[DFT-PBEsol] Ag2Bi2CsRb3 [Pm]: density ρ = 5.409 g/cm³, ⟨dNN⟩ = 3.272 Å, cell length a = 6.855 Å, b-axis lattice constant = 6.628 Å, cell parameter along the c axis = 7.200 Å, β angle of the conventional unit cell = 106.2 degrees
[hybrid DFT (HSE06)] CuMoNb2 [P4/mmm]: N(E) within ~0.2 eV of EF = 0.613 states/eV per atom, average Fermi velocity = 5.016 10⁵ m/s
[PBEsol0] Cl3Ge [R-3], at p = 3 GPa: theoretical VBM–CBM gap = 5.62 eV
[DFT (r2SCAN)] Hf2N2Zr [R3m]: E_form = -1.67 eV atom⁻¹